Simulation summary

Formula & Case & Method & Remark & Result \\
\hline
amorphous In-Ga-Zn oxide (In:Ga:Zn = 4:2:3) & O atom (bonded to 1 In and 2 Ga; 3.80 Å from the defect) at an O vacancy holding two H (charge +2; as one H on metal and a hydroxyl; the missing O was bonded to 2 In and 2 Ga; nearest metals Ga at 1.8 Å, Ga at 2.2 Å, In at 2.4 Å, In at 2.5 Å and Zn at 3.5 Å) & r2SCAN & such values missed their lab check; a learned potential made the glass & ¹⁷O quadrupole coupling C_Q (eQV_zz/h) -3.06 MHz; EFG asymmetry parameter η 0.83 \\
amorphous In-Ga-Zn-O (In:Ga:Zn = 1:1:4) & O atom (bonded to 1 In, 1 Ga and 2 Zn; 3.28 Å from the defect) at an O vacancy holding two H (charge +2; as one H on metal and a hydroxyl; the missing O was bonded to 4 Zn; nearest metals Zn at 2.0 Å, Zn at 2.3 Å, Zn at 2.3 Å, Zn at 2.3 Å and Zn at 3.5 Å) & LAK on r²SCAN geometries & such values missed their lab check; a learned potential made the glass & ¹⁷O quadrupole coupling C_Q (eQV_zz/h) -1.62 MHz \\
amorphous In-Ga-Zn oxide (In:Ga:Zn = 3:1:2) & O atom (bonded to 1 In, 2 Ga and 1 Zn; 3.16 Å from the defect) at an O vacancy holding one H (charge +1; as H on metal; the missing O was bonded to 2 In and 1 Ga; nearest metals In at 2.0 Å, In at 2.4 Å, Ga at 2.4 Å, Ga at 3.2 Å and Zn at 3.5 Å) & HSE06 on r²SCAN geometries & such values missed their lab check; a learned potential made the glass & ¹⁷O quadrupole coupling C_Q (eQV_zz/h) -2.77 MHz \\
a-InGaZnO$_{4}$ cooled at a rate of 3 × 10¹² K/s & O atom (bonded to 1 In and 2 Ga; 2.82 Å from the defect) at an O vacancy holding one H (charge +1; as H on metal; the missing O was bonded to 3 In and 1 Zn; nearest metals In at 2.1 Å, In at 2.1 Å, In at 2.5 Å, Zn at 2.7 Å and Ga at 3.1 Å) & HSE06 on r²SCAN geometries & such values missed their lab check; a learned potential made the glass & ¹⁷O quadrupole coupling C_Q (eQV_zz/h) 5.91 MHz \\